| compound | symmetry | system | theory | result |
|---|---|---|---|---|
| NbTi2N3 | #12 | C2/m order with 44% unlike pairs | GGA-PBE | average volume per atom 10.0 A^3/atom |
| BN | #42 | +2.4% uniaxial strain along [100] | rev-vdW-DF2 | hole conductivity effective mass (directional harmonic mean) 0.946 m_0; E_strain 12.74 meV atom⁻¹; uniaxial stress (tension positive) 18.97 GPa |
| Zr5C3Si2 | #166 | at 12 GPa | DFT-LDA | average volume per atom 14.1 A^3/atom |
| ZnSiO3 | #44 | - | PBEsol+D3 | theoretical band-gap energy 2.65 eV |
| BiCuTe2 | #160 | - | PET-OMat-S (machine-learned potential) | wavenumber of the lowest-lying optical phonon at the Brillouin zone centre (negative if imaginary) 20.07 cm^-1 |
| Si3Ge2Sn | #156 | -0.5% uniaxial strain along [0001] | GFN1-xTB (tight binding) | E_strain 0.225 meV atom⁻¹; uniaxial stress (tension positive) -0.592 GPa |
| ordered InP0.5As0.5 | #156 | -1% uniaxial strain along [0001] | GFN1-xTB (tight binding) | wavenumber of the lowest-lying optical phonon at the Brillouin zone centre (negative if imaginary) 29.52 cm^-1 |
| Mg2AsBr | R-3m | +1% biaxial strain in the (10-10) plane | GGA-PBE | E_strain 0.347 meV atom⁻¹; average of the two in-plane principal stresses (tension taken as positive) 0.203 GPa |
| VTaO5 | #6 | - | GGA-PBE | theoretical band-gap energy 0.83 eV |
| Al2NiCo | #123 | - | GGA-PBEsol | density of states within about 0.2 eV of the Fermi energy 0.496 states/eV per atom; average Fermi velocity 4.574 10⁵ m/s; spin polarization near the Fermi level 14.97 %; maximum site-projected spin moment 0.495 μ_B |
| MgCaSi | #129 | - | GGA-PBEsol | wavenumber of the lowest-lying optical phonon at the Brillouin zone centre (negative if imaginary) 139.1 cm^-1 |
| Zr5HfN6 | #12 | +4.5% shear strain between [010] and [001] | PW91 | density of states within about 0.4 eV of the Fermi energy 0.299 states/eV per atom |